Computed values

2×1 reconstruction of Si(100) with one OH and one H coadsorbed on each dimer and OH at the same end of every dimer in a row, reaction Si-H* + Ru(tmm)(CO)3 → Si-Ru(CO)3(tmm·H)* (Ru(tmm)(CO)3 = tricarbonyl(trimethylenemethane)ruthenium) at a full inhibitor layer of (dimethylamino)trimethylsilane (bound by SiMe3(NMe2) + H* → SiC3H9* + C2H7N; 3.4 per nm²), surface cell area 1.18 nm², p = 10 Pa
functional: transition-state theory on HSE06-D3(BJ)//r2SCAN+rVV10
remark: not checked against measurements; a surface atom is drawn up, over an unknown barrier; an electron may have moved between the precursor and the surface; from a constrained structure, not a true saddle; its electronic state is in doubt; other bonds change too; the final products' energy is unknown; with estimated vibrations
log10 of the net rate per site in s⁻¹, ignoring competing reactions (150 °C): -75.2
log10 of the net rate per site in s⁻¹, ignoring competing reactions (250 °C): -61.0
log10 of the net rate per site in s⁻¹, ignoring competing reactions (350 °C): -51.4

amorphous SiO2 with 4.1×10¹⁴ OH/cm², reaction CoCp(CO)2 → Co(C5H5)(CO)* + CO (CoCp(CO)2 = dicarbonyl(cyclopentadienyl)cobalt) at a full inhibitor layer of bis(dimethylamino)dimethylsilane (bound by SiMe2(NMe2)2 + H* → SiC4H12N* + C2H7N; 2.1 per nm²), surface cell area 1.45 nm², p = 10 Pa
functional: transition-state theory on r2SCAN+rVV10
remark: not checked against measurements; its electronic state is in doubt; one patch of a glass that a learned potential made; the slab has a lower form; with estimated vibrations
log10 of the net rate per site in s⁻¹, ignoring competing reactions (150 °C): -19.2
log10 of the net rate per site in s⁻¹, ignoring competing reactions (250 °C): -15.6
log10 of the net rate per site in s⁻¹, ignoring competing reactions (350 °C): -13.1

bare tungsten(110), reaction Hf(NMe2)4 → Hf(NMe2)3* + NMe2* (Hf(NMe2)4 = tetrakis(dimethylamido)hafnium) at a full inhibitor layer of (tert-butyl)(dimethylamino)dimethylsilane (bound by SiMe2(tBu)(NMe2) → SiC8H20N* + ½ H2; 2.0 per nm²), surface cell area 1.48 nm², p = 10 Pa
functional: transition-state theory on rev-vdW-DF2//r2SCAN+rVV10
remark: not checked against measurements; a higher saddle may lie on the way; the inhibitors move aside, over an unknown barrier; the product can fall back, so it assumes a further step that takes 1 s; with estimated vibrations
log10 of the net rate per site in s⁻¹, ignoring competing reactions (150 °C): -40.5
log10 of the net rate per site in s⁻¹, ignoring competing reactions (250 °C): -36.1
log10 of the net rate per site in s⁻¹, ignoring competing reactions (350 °C): -33.5

amorphous HfO2 with 6.7×10¹⁴ OH/cm², reaction O-H* + acetone → O-(acetone·H)*, surface cell area 1.19 nm², p = 10 Pa
functional: transition-state theory on optB88-vdW//r2SCAN+rVV10
remark: r2SCAN+rVV10 missed its lab check on sticking probabilities; a lower path may exist; includes a surface proton's move; one patch of a glass that a learned potential made; the product can fall back, so it assumes a further step that takes 1 s; with estimated vibrations
log10 of the net rate per site in s⁻¹, ignoring competing reactions (150 °C): -10.9
log10 of the net rate per site in s⁻¹, ignoring competing reactions (250 °C): -11.7
log10 of the net rate per site in s⁻¹, ignoring competing reactions (350 °C): -12.3
log10 of the net rate per site in s⁻¹, ignoring competing reactions (450 °C): -12.7

Mo(110) + (2×1)-O(3-fold hollow) at θ = 1/2, reaction MoCl5 → MoCl4* + Cl* at a full inhibitor layer of (dimethylamino)trimethylsilane (bound by SiMe3(NMe2) → SiC3H9* + C2H6N*; 1.1 per nm²), less one molecule per cell,, surface cell area 1.82 nm², p = 10 Pa
functional: transition-state theory on r2SCAN+rVV10
remark: not checked against measurements; an upper limit; other bonds change too; with estimated vibrations
log10 of the net rate per site in s⁻¹, ignoring competing reactions (250 °C): 4.1
log10 of the net rate per site in s⁻¹, ignoring competing reactions (400 °C): 4.1
log10 of the net rate per site in s⁻¹, ignoring competing reactions (550 °C): 4.0

bare TiN(100), reaction [C7H8N]* + Ru(EtCp)2 → EtCp* + [C7H8N]Ru(EtCp) (Ru(EtCp)2 = bis(ethylcyclopentadienyl)ruthenium) at a full inhibitor layer of p-toluidine (bound by toluidine → C7H8N* + ½ H2; 5.6 per nm²), 1.78 nm² cell, gas at 10 Pa
functional: transition-state theory on r2SCAN+rVV10
remark: not checked against measurements; a surface atom is drawn up, over an unknown barrier; an inhibitor lifts off the surface, over an unknown barrier; from a constrained structure, not a true saddle; its electronic state is in doubt; the final products' energy is unknown; with estimated vibrations
log10 of the net rate per site in s⁻¹, ignoring competing reactions (150 °C): -97.0
log10 of the net rate per site in s⁻¹, ignoring competing reactions (250 °C): -78.7
log10 of the net rate per site in s⁻¹, ignoring competing reactions (350 °C): -66.2

amorphous Al2O3 with 7.2 OH per nm², reaction O-[C8H11O2Si]* + MoCl5 → O-MoCl4* + [C8H11O2Si]Cl at a full inhibitor layer of trimethoxy(phenyl)silane (bound by SiPh(OMe)3 + H* → SiC8H11O2* + CH4O; 1.8 per nm²), less one molecule per cell,, 1.11 nm² cell, gas at 10 Pa
functional: transition-state theory on rev-vdW-DF2//r2SCAN+rVV10
remark: not checked against measurements; an unconfirmed saddle; one patch of a glass that a learned potential made; the slab has a lower form; with estimated vibrations
log10 of the net rate per site in s⁻¹, ignoring competing reactions (250 °C): 0.5
log10 of the net rate per site in s⁻¹, ignoring competing reactions (400 °C): 0.2
log10 of the net rate per site in s⁻¹, ignoring competing reactions (550 °C): 0.0

bare copper(111), reaction [C3H7O]* + Ru(EtCp)2 → EtCp* + [C3H7O]Ru(EtCp) (Ru(EtCp)2 = bis(ethylcyclopentadienyl)ruthenium) at a full inhibitor layer of isopropanol (bound by iPrOH → C3H7O* + ½ H2; 3.4 per nm²), less one molecule per cell,, surface cell area 1.48 nm², p = 10 Pa
functional: transition-state theory on optB88-vdW//r2SCAN+rVV10
remark: not checked against measurements; a lower path may exist; an inhibitor lifts off the surface, over an unknown barrier; from a constrained structure, not a true saddle; the true top may be higher; with estimated vibrations
log10 of the net rate per site in s⁻¹, ignoring competing reactions (150 °C): -23.8
log10 of the net rate per site in s⁻¹, ignoring competing reactions (250 °C): -19.3
log10 of the net rate per site in s⁻¹, ignoring competing reactions (350 °C): -16.3